Simulation summary

formula; space group; case; method; ionisation energy [eV]
PbTe₂(100) surface; I4/mcm, #140; slab thickness = 13.8 Å; MS1; 4.72
Pb₃SnS₄(101̄0) surface; R3̄m, #166; slab thickness = 6.0 Å; r²SCAN; 4.41